First-principles data

## V_O with added H near the a-HfO2/a-Al2O3 interface, 0.1 Å into the amorphous Al2O3 from interface 1
HSE06 hybrid DFT results
remark: one site in one model; a metastable level; the glass itself may hold the carrier; the passivant doesn't stay bonded at the defect; its depth differs with its charge; this method missed its lab check
transition level above valence band of amorphous HfO2 (+3/+2): 4.88 eV

## an O vacancy with 2 N in place of 2 O beside it near the interface of amorphous HfO2 on amorphous SiO2, 0.3 Å into the amorphous HfO2 from interface 1
r2SCAN meta-GGA results
remark: one site in one model; a metastable level in HSE06; involves a charge at which two N have bonded as N2 or its anion; the defect moves or rebonds away from this site; a nearby site is lower; a lower state of another sort isn't counted; includes a wider rearrangement of the stack; an unsure charge correction; the same calculation in HSE06 missed its lab check
transition level above valence band of amorphous HfO2 (+4/+3): 4.03 eV